## BiK (Pmma, No. 51), wavelength: 1550, thickness: 10
DFT-r2SCAN results
a*: -1
CIELAB b*: 1
CIELAB chroma C*_ab: 1
flat-surface solar absorptance: 53 %
visible light transmittance of a film 10 nm thick: 41 %
hyperbolic bandwidth: 0.93 eV

## ThCuCsSe3 (Cmcm, No. 63)
r2SCAN+rVV10 results
enthalpy of formation: -1.6 eV per atom

## Ti6Si2B (P-62m, No. 189)
r2SCAN+rVV10 results
enthalpy of formation: -0.7 eV per atom

## RbMg2GaF6 (R3m)
DFT-r2SCAN results
ρ: 4.02 g/cc
crystal binding energy relative to isolated atoms: 4.44 eV per atom

## YBC (Cmcm, No. 63)
r2SCAN+rVV10 results
ρ: 4.79 g/cc
energy above the lowest-energy combination of other phases: 52 meV/atom
crystal binding energy relative to isolated atoms: 6.69 eV per atom
total density of states (TDOS) at E_F: 0.18 per eV per atom

## MnSbSe2I (C2/m)
r2SCAN+rVV10 results
electron density-of-states effective mass: 1.38 m0
smallest principal value of the conduction-band effective mass tensor: 0.19 m0
m*_e along the heaviest axis: 3.06 m0
interband spacing to the next-higher band at the electron band edge: 0.19 eV
hole density-of-states effective mass: 4.41 m0
hole effective mass in the lightest direction: 0.80 m0

## Mg6RhCd2 (P-62m)
DFT-PBEsol results
enthalpy of formation: -0.2 eV per atom

## NaLiSn (P63/mmc)
r2SCAN+rVV10 results
enthalpy of formation: -0.3 eV per atom

## In2PdTe3 (R-3m, No. 166)
DFT-PBEsol results
ρ: 7.50 g/cc
total density of states (TDOS) at E_F: 0.44 per eV per atom

## LaNiC2 (lanthanum nickel carbide) (Amm2, No. 38)
r2SCAN with spin-orbit coupling results
Fermi-surface-averaged spin splitting in r²SCAN: 57 meV

## Cd4Ca3 (I4/mmm, No. 139)
phonons alone in PBEsol, at 300 K results
300 K mean free path of conduction electrons: 10.0 nm

## SbF3 (antimony(III) fluoride) (P63, No. 173)
r2SCAN+rVV10 results
net magnetization: 0.0 μB/atom

## AgNdTe2 (P212121), temperature: 300
Boltzmann equation in PET-OMat, on a structure that the potential relaxed and DFT didn't results
relative coherence contribution to the lattice thermal conductivity at 300 K (BTE, machine-learned potential): 38 %
four-phonon scattering fraction for heat-carrying phonons at 300 K (BTE, MLIP): 11 %
phonon mean free path at 50% cumulative lattice thermal conductivity at 300 K (BTE, machine-learning potential): 24.5 nm
MLIP lattice thermal conductivity in the a direction at 300 K from the phonon BTE: 0.67 W/(m·K)
lattice thermal conductivity along the b axis at 300 K from the Boltzmann transport equation with a machine-learning potential: 0.62 W/(m·K)
c-axis lattice thermal conductivity at 300 K from the Boltzmann transport equation with a machine-learned potential: 0.58 W/(m·K)

## Rb2Br3ClF2 (I4mm, No. 107)
DFT-HSE06 results
theoretical lowest direct bandgap: 3.22 eV

## SrBaNH (R-3m, No. 166)
r2SCAN+rVV10 results
V/N: 21 Å^3/atom

## antifluorite beryllium carbide
DFT-r2SCAN results
α_V K_T (r2SCAN, 300 K): 4.28 MPa/K